Simulation summary

## NiTeO (space group P4/nmm), N substituting for O, 12.5% N
r²SCAN+SOC results
near-Fermi-level density of states (DOS, window half-width ≈ 0.4 eV): 0.641 states/eV per atom

## Y10In3Sn3 (space group P-62m), Bi substituting for Sn, 1 in 6
DFT-LDA results
near-Fermi-level density of states (DOS, window half-width ≈ 0.4 eV): 0.908 states/eV per atom

## Co₃IrTe₈ (space group C2/m)
HSE results
near-Fermi-level density of states (DOS, window half-width ≈ 0.4 eV): 0.362 states/eV per atom

## Ti₄CO (space group I4₁md)
r²SCAN+D3(BJ) results
near-Fermi-level density of states (DOS, window half-width ≈ 0.4 eV): 0.479 states/eV per atom

## Y2AuZn (space group P4/mmm), neutral Y-on-Zn antisite, 32-atom cell
GGA-PBEsol results
near-Fermi-level density of states (DOS, window half-width ≈ 0.4 eV): 0.906 states/eV per atom

## Ga₄Pt₃IrSr₂ (space group C222), substitutional In on the Ga site (site 3 of 3), sublattice concentration 1/12
r²SCAN results
near-Fermi-level density of states (DOS, window half-width ≈ 0.4 eV): 0.404 states/eV per atom

## r-Al₂Ti, substitutional Cr on the Al site (next to 8 Al and 4 Ti), sublattice concentration 1/16
GGA-PBEsol results
near-Fermi-level density of states (DOS, window half-width ≈ 0.4 eV): 0.543 states/eV per atom

## Sc₄Mg₅Ca (space group P4/mmm), neutral Sc-on-Mg antisite (site 1 of 3), supercell of 40 atoms
DFT-LDA results
near-Fermi-level density of states (DOS, window half-width ≈ 0.4 eV): 1.143 states/eV per atom

## Pt₃IrSb₈ (space group R3̄), neutral Sb vacancy (next to 3 Pt and 1 Sb), supercell of 24 atoms
r²SCAN results
near-Fermi-level density of states (DOS, window half-width ≈ 0.4 eV): 0.376 states/eV per atom

## GaZn₃Pt₄Sr₂ (space group C222)
MS-B86bl results
near-Fermi-level density of states (DOS, window half-width ≈ 0.4 eV): 0.332 states/eV per atom

## GaNiLa (space group P6₃/mmc)
r²SCAN+rVV10 results
near-Fermi-level density of states (DOS, window half-width ≈ 0.4 eV): 0.884 states/eV per atom

## Mo₂Y₂O₇ pyrochlore, substitutional Bi on the Mo site, sublattice concentration 1/8
r²SCAN results
near-Fermi-level density of states (DOS, window half-width ≈ 0.4 eV): 0.189 states/eV per atom
spin polarization near the Fermi level: 99.78 %
net spin magnetization integrated over the cell: 13 Bohr magnetons
maximum site-projected spin moment: 1.582 Bohr magnetons

## TiAl3-type InPd₃, substitutional Sb on the Pd site (site 2 of 2), 16.7% Sb substitution
WC results
near-Fermi-level density of states (DOS, window half-width ≈ 0.4 eV): 0.409 states/eV per atom

## Sc2Pt9Zn (space group P4/mmm)
DFT-LDA results
near-Fermi-level density of states (DOS, window half-width ≈ 0.4 eV): 0.686 states/eV per atom

## Pd3AuTe8 (space group C2/m)
r²SCAN results
near-Fermi-level density of states (DOS, window half-width ≈ 0.4 eV): 0.474 states/eV per atom

## SrMg2Au (space group Cmcm), K substituting for Sr, 1 in 8
WC results
near-Fermi-level density of states (DOS, window half-width ≈ 0.4 eV): 0.534 states/eV per atom

## 6R-TaSe₂ (space group R3m), substitutional Sn on the Ta site (site 2 of 2), sublattice concentration 1/8
rMS-RPBEl results
near-Fermi-level density of states (DOS, window half-width ≈ 0.4 eV): 0.475 states/eV per atom

## LaAuZn2In (space group I-4m2)
HSE results
near-Fermi-level density of states (DOS, window half-width ≈ 0.4 eV): 0.526 states/eV per atom

## Ir₂Si (space group Pnma), substitutional Co on the Ir site (site 1 of 2), sublattice concentration 1/16
HSE results
near-Fermi-level density of states (DOS, window half-width ≈ 0.4 eV): 0.337 states/eV per atom

## AlNb₁₄Ti (space group P4/mmm), neutral Nb vacancy (site 2 of 5), supercell of 32 atoms
HSE results
near-Fermi-level density of states (DOS, window half-width ≈ 0.4 eV): 0.847 states/eV per atom

## MnCo4Ga3 (space group Pmmm), neutral Ga-on-Mn antisite, 32-atom cell
r²SCAN results
remark: doubtful
near-Fermi-level density of states (DOS, window half-width ≈ 0.4 eV): 0.453 states/eV per atom
spin polarization near the Fermi level: 28.46 %
net spin magnetization integrated over the cell: 16.04 Bohr magnetons
maximum site-projected spin moment: 3.457 Bohr magnetons

## orthorhombic VCaO₃ (space group Pnma)
HSE results
near-Fermi-level density of states (DOS, window half-width ≈ 0.4 eV): 0.269 states/eV per atom

## Y2IrRh (space group Fm-3m), Ag substituting for Ir, 1 in 8
GGA-PBEsol results
near-Fermi-level density of states (DOS, window half-width ≈ 0.4 eV): 0.443 states/eV per atom

## BaCo2Ga9 (space group P6/mmm)
HISS results
near-Fermi-level density of states (DOS, window half-width ≈ 0.4 eV): 0.135 states/eV per atom

## La₈As₅S₃ (space group R3̄m)
GGA-PBEsol results
near-Fermi-level density of states (DOS, window half-width ≈ 0.4 eV): 0.343 states/eV per atom

## Gd3SbO3 (space group C2/m), Ba substituting for Gd (site 2 of 3), 16.7% Ba
r²SCAN results
remark: not the ground state
near-Fermi-level density of states (DOS, window half-width ≈ 0.4 eV): 0.065 states/eV per atom
spin polarization near the Fermi level: -0.04 %
net spin magnetization integrated over the cell: 34.98 Bohr magnetons
maximum site-projected spin moment: 6.914 Bohr magnetons

## Ga₃Rh₂Sr₂ (space group C2/m), substitutional Ni on the Rh site, sublattice concentration 1/8
GGA-PBEsol results
near-Fermi-level density of states (DOS, window half-width ≈ 0.4 eV): 0.457 states/eV per atom

## Al₄Mo (space group Cm), substitutional Bi on the Al site (site 4 of 7), sublattice concentration 1/24
GGA-PBEsol results
near-Fermi-level density of states (DOS, window half-width ≈ 0.4 eV): 0.217 states/eV per atom

## Sn₂ZnCdSb₄ (space group Ama2)
HSE results
near-Fermi-level density of states (DOS, window half-width ≈ 0.4 eV): 0.085 states/eV per atom

## NiCaSi₃ (space group I4mm), neutral Ca vacancy, supercell of 25 atoms
GGA-PBEsol results
near-Fermi-level density of states (DOS, window half-width ≈ 0.4 eV): 0.317 states/eV per atom

## A15 V3Pt (space group Pm-3n), W substituting for Pt, 1 in 8
rev-vdW-DF2 results
near-Fermi-level density of states (DOS, window half-width ≈ 0.4 eV): 1.113 states/eV per atom

## ordered In₀.₅Ga₀.₅Sb (space group C222)
LAK results
near-Fermi-level density of states (DOS, window half-width ≈ 0.4 eV): 0.361 states/eV per atom